| crystal | symmetry | system | method | result | observed |
|---|---|---|---|---|---|
| InN | F-43m | -1.6% biaxial strain in the (001) plane | LDA | calculated band gap Eg 0.00 eV | unstrained InN (zincblende, F-43m): band gap = 0.61 eV (direct) |
| orthorhombic RhRu5 | Pmm2, no. 25 | +3% uniaxial deformation along [100] | LDA | average DOS within approximately ±0.4 eV of the Fermi level 0.936 states/eV per atom | - |
| hexagonal AlScY2O6 | P-6m2, no. 187 | - | PBEsol | bulk modulus K 171 GPa | - |
| MgCdZn2O4 | Pmm2 | -1% biaxial strain in the (100) plane | LDA | cell volume per atom 12.3 Å3/atom | - |